Q: What does PET-OMAD-S (machine-learned potential) give for ordered Cd₀.₂₅Zn₀.₇₅S₀.₇₅Te₀.₂₅ (Cm) (under uniaxial strain of +3% in the [100] direction)?
A: The min. optical phonon freq. at Γ (imag. as negative) is 35.65 cm-1.